Computed values

crystal, space group, functional, result
trigonal Ga2Ru3Mo, No. 164, DFT (r2SCAN), ratio of the density of states at the Fermi level to its mean on the emptier side 0.28; mean density of states on the emptier side 0.71 per eV per atom
orthorhombic FeZrSb, No. 62, DFT (PBE), density 8.11 g/cm³; energy above competing phases 46 meV/atom; cohesive energy 5.04 eV/atom; states at Fermi level 0.68 per eV per atom